First-principles data

ωB97X-D3(BJ) predicts that gaseous NbF4(NHtBu)⁻ (doublet, anion of: (tert-butylamido)tetrafluoroniobium) has a smallest niobium–fluorine internuclear separation (central atom to ligand) of 1.917 Å, a longest center-to-ligand Nb–F distance of 2.003 Å, a distance between Nb and N of 1.976 Å, a narrowest F–Nb–F angle of 89 degrees, a largest F–Nb–F bond angle of 178 degrees and a θ<sub>min</sub>(F–Nb–N) of 86 degrees.